Computed values

Crystal; Symmetry; Theory; Result; observed
Bi4Ta6Nb14O13; P4/mmm; r²SCAN; "ρ 10.19 g/cm³; cohesive energy of the solid 6.43 eV atom⁻¹; electronic density of states at the Fermi level N(EF) 0.391 per eV per atom"; -
HfIr6InB; F-43m; r²SCAN; "ρ 18.51 g/cm³; cohesive energy of the solid 6.94 eV atom⁻¹; electronic density of states at the Fermi level N(EF) 0.318 per eV per atom"; -
PbAl2Te4; I422; r²SCAN; "ρ 5.57 g/cm³; energy above the convex hull of competing phases 37 meV per atom; cohesive energy of the solid 3.24 eV atom⁻¹"; -
InGeSe; R-3m; r2SCAN+rVV10; "ρ 5.41 g/cm³; energy above the convex hull of competing phases 6 meV per atom; cohesive energy of the solid 3.57 eV atom⁻¹"; -
Y4N3; I-43m; PBEsol; "ρ 5.62 g/cm³; energy above the convex hull of competing phases 0 meV per atom; electronic density of states at the Fermi level N(EF) 0.31 per eV per atom"; -
SrYTi2O6; Pc; r2SCAN+U; "ρ 5.17 g/cm³; energy above the convex hull of competing phases 25 meV per atom"; -
Ba8Fe7GaSi4O28; P2; r2SCAN+U; "ρ 4.63 g/cm³; energy above the convex hull of competing phases 30 meV per atom"; -
W2N3; P6_3/mmc; rev-vdW-DF2; "ρ 12.08 g/cm³; energy above the convex hull of competing phases 355 meV per atom; electronic density of states at the Fermi level N(EF) 0.41 per eV per atom"; -
SiB6As; P-1; r2SCAN+rVV10; "ρ 3.24 g/cm³; energy above the convex hull of competing phases 21 meV per atom; cohesive energy of the solid 5.87 eV atom⁻¹"; -
Ta3W4GeSi13; C2; r2SCAN+rVV10; "ρ 9.80 g/cm³; energy above the convex hull of competing phases 65 meV per atom; cohesive energy of the solid 6.29 eV atom⁻¹; electronic density of states at the Fermi level N(EF) 0.18 per eV per atom"; -
1T-PtS2; -; rev-vdW-DF2; "ρ 7.86 g/cm³; energy above the convex hull of competing phases -103 meV per atom"; density = 7.66 g/cm³ (298 K)